{"compound": "Cu", "space_group": "Fm-3m", "system": "Mo-B pair (Mo on Cu's site and interstitial B), 108-site supercell", "method": "RPBE on rescaled r2SCAN geometries", "remark": "not checked against measurements; the lone B has another site of nearly the same energy", "maximum binding energy among the configurations examined (attraction positive) [eV]": 0.737}
{"compound": "Mg adatom on porous free-standing graphene lacking one six-atom ring, the 6 dangling-bond edge atoms each capped by one F", "method": "RPBE on r2SCAN+rVV10 geometries", "remark": "the same calculation in r2SCAN+rVV10 missed its lab check; a lower state that displaces an atom of the sheet isn't counted", "E_bind at the most favourable binding site, free-atom reference, positive when bound [eV]": 0.12, "energy change from an adatom on the pristine sheet to the most stable site [eV]": -0.17}
{"compound": "Pt single atom on freestanding 1H-MoS2 (monolayer) with a 21.8° tilt grain boundary of 5-7 dislocation cores and S-S bonds", "method": "rev-vdW-DF2 on r2SCAN+rVV10 geometries", "remark": "the same calculation in r2SCAN+rVV10 missed its lab check", "E_bind at the most favourable binding site, free-atom reference, positive when bound [eV]": 5.92, "ΔETS for atom permeation, referenced to the gas-phase atom [eV]": -4.32, "energy change from an adatom on the pristine sheet to the most stable site [eV]": -2.84, "ΔETS for passing through the sheet (ref. adatom on pristine sheet) [eV]": -1.24}
{"compound": "Mo (molybdenum)", "space_group": "Im-3m", "system": "substitutional-interstitial Ti-C pair (Ti on the Mo site), cell with 108 lattice sites, defect–defect distance 2.19 Å, 4 bridging host atoms, C 5-fold coordinated to Mo", "method": "DFT-r2SCAN", "remark": "not checked against measurements; the interaction reaches far, so further shells and periodic images may matter", "pair binding energy (positive when binding is favorable) [eV]": 0.240}